## C8H16N4O5 (P21)
HSE06 results
calculated minimum vertical gap between the valence and conduction bands: 5.68 eV
calculated SOC-corrected band gap: 5.68 eV

## NbP<sub>4</sub>O<sub>12</sub> (C2/c)
HSE06 results
calculated minimum vertical gap between the valence and conduction bands: 2.39 eV

## Ba2NdRuO6 (C2/m)
HSE06 results
remark: 4f levels left out
calculated minimum vertical gap between the valence and conduction bands: 2.46 eV

## C9H24Ga2N2 (P2/c)
HSE06 results
calculated minimum vertical gap between the valence and conduction bands: 6.17 eV
calculated SOC-corrected band gap: 6.12 eV